{"formula": "Ru", "sg": "Fm-3m", "case": "(111) surface, 10.9 Å film", "xc": "GGA-PBEsol", "mean NN distance [Å]": 2.597, "film thickness (nucleus to nucleus) [Å]": 8.539, "minimum interatomic distance [Å]": 2.581}
{"formula": "HfTiSiGeO8", "sg": "I-4m2", "xc": "GGA-PBE", "single-crystal elastic constant C33 [GPa]": 388.7, "single-crystal elastic constant C44 [GPa]": 95.20, "max. Γ phonon freq. (computed cell) [cm-1]": 992.9, "enthalpy of mixing ΔH_mix from the I-4m2 end members HfTiSi2O8 and HfTiGe2O8 [meV per atom]": -4.193, "VRH Poisson's ratio": 0.308, "longitudinal sound speed in the polycrystalline material [km s⁻¹]": 7.582}